Calculated properties

| Crystal | Symmetry | System | Method | Result |
|---|---|---|---|---|
| Bi₂NbO₆Sr | R3 | - | PBEsol | N(E) within ~0.2 eV of E_F 0.253 states/eV per atom |
| CrN₂W | Pmm2 | +1.6% biaxial strain in the (001) plane | r²SCAN | N(E) within ~0.2 eV of E_F 0.672 states/eV per atom; mean Fermi speed 3.185 10⁵ m/s; energy difference ΔE with respect to the unstrained lattice 12.28 meV atom⁻¹; mean in-plane stress σ_∥ (positive = tensile) 13.05 GPa |